| formula | space group | theory | result |
|---|---|---|---|
| CoBe₈Ga | #166 | DFT-r2SCAN | volume 9 Å³ per atom |
| TaW₂Si₅ | #123 | DFT-r2SCAN | energy of formation -0.2 eV per atom |